DFT results

formula & symmetry & case & theory & remark & result \\
\hline
K4Cu2Te2S(11-1) slab & C2/c, No. 15 & - & r²SCAN & - & ionization energy 3.54 eV \\
Ca6CoCr5O24 & I-4m2, No. 119 & - & r2SCAN+U & the magnetic order is undecided & largest atomic moment 0.44 μB; magnetisation 0.02 T; lead of parallel spins over the best other order 0.0 meV per magnetic atom \\
ReRuAlSi2 & I4mm & temperature: 1200 & PET-MAD & - & difference between the largest and the smallest expansion along the cell's axes, from 300 K to 1200 K, in dynamics under a universal potential 2.1 10⁻⁶/K \\
Pb3Hf2O10 & Pbcn, No. 60 & - & r²SCAN & no self-trapped carrier was found & electron self-trapping energy 0.00 eV \\
CaGd3Tb4N8 & Cmmm, No. 65 & - & r²SCAN & - & volume 15.1 Å³/atom \\
Ti6PdZn & Pmna, No. 53 & - & r2SCAN+rVV10 & - & shear modulus 58 GPa; Young's modulus 152 GPa \\
Na2CuZnAl3Si2 & Imm2, No. 44 & - & r²SCAN & - & density 3.09 g/cm³; cohesive energy 3.21 eV/atom; states at Fermi level 0.175 per eV per atom \\
Zn23Cr7TiSnN32 & Cm, No. 8 & - & r²SCAN & - & bulk modulus 164 GPa \\
Gd6O(CO3)6(OH)4 & P3, No. 143 & - & r²SCAN & - & density 5.69 g/cm³; energy above competing phases 24 meV/atom; cohesive energy 6.08 eV/atom \\
MoTeSe & C2/m & - & r2SCAN+rVV10 & - & bulk modulus 43 GPa \\
YHf2WRe5 & C2221 & - & r²SCAN & - & shear modulus 72 GPa; Young's modulus 197 GPa \\
Cu2ZnSiO4 & I-42d, No. 122 & - & HSE06 & - & calculated least direct gap 2.68 eV; density 4.50 g/cm³; energy above competing phases 62 meV/atom \\
Al7O9N & C2/m, No. 12 & - & SCAN & - & energy of formation -3.13 eV/atom \\
Cu2SiTeSe2(11-2) slab & Cc, No. 9 & - & r2SCAN+rVV10 & - & surface energy 0.57 J/m2 \\
NaSc3Ti6Ta4NS25 & P3, No. 143 & - & r²SCAN & the magnetic order is undecided & largest atomic moment 0.12 μB; magnetisation 0.01 T; size of the spin polarisation at Fermi level 58 % \\
SnGe2S3 & P21/m, No. 11 & - & r2SCAN+rVV10 & - & net moment 0.00 μB/atom \\
LiMg2AlTeSe3 & P-3m1, No. 164 & - & r2SCAN+rVV10 & - & volume 22.9 Å³/atom \\
BaZn7Pd8F48 & R-3 & - & r2SCAN0 & - & calculated band gap 4.99 eV \\
Sr2BeSiF2 & P63/mmc & - & r2SCAN+rVV10 & - & net moment 0.00 μB/atom \\
Zn8FeGa3O9N3(100) slab & P1, No. 1 & - & r²SCAN & - & surface energy 1.29 J/m2 \\
ordered Mg0.5Cd0.5S & P-4m2, No. 115 & - & r²SCAN & - & bulk modulus 60 GPa \\
RbBaScMoO6 & F-43m & (100) surface & r²SCAN & - & ionization energy 4.13 eV \\
Ti3Au2N2 & R-3m, No. 166 & - & r²SCAN & - & net moment 0.00 μB/atom \\
face-centered cubic Pd & - & - & r²SCAN & - & energy of formation 0.00 eV/atom \\
Sr9O8S & P-3m1, No. 164 & - & HSE06 & - & calculated least direct gap 3.54 eV; calculated band gap with spin-orbit coupling 2.98 eV \\
MnGa(100) slab & Pnma, No. 62 & - & r²SCAN & - & surface energy 1.17 J/m2 \\
TiNi8Zn6Sn & C2/m & - & a learned potential, on a structure that the potential relaxed and DFT didn't & - & volume by a learned potential, on a structure that it relaxed and DFT didn't 12.43 Å³ per atom; formation energy by a learned potential, on a structure that it relaxed and DFT didn't -0.279 eV per atom; energy above rivals by a learned potential, on a structure that it relaxed and DFT didn't 60 meV per atom \\
HgBeO2 & P1, No. 1 & - & r2SCAN+rVV10 & - & net moment 0.00 μB/atom \\
KMg15Zn15GaTe32 & P1, No. 1 & - & HSEsol & - & density 4.63 g/cm³; energy above competing phases 41 meV/atom \\
LiAg3Ta4O12 & R3c & - & r²SCAN & - & calculated band gap 2.61 eV \\
Ba2SrIn2O6(101) slab & I4/mmm, No. 139 & - & r²SCAN & - & surface energy 0.85 J/m2 \\
AgAl2(211) slab & Fm-3m, No. 225 & - & r²SCAN & - & surface energy 1.14 J/m2 \\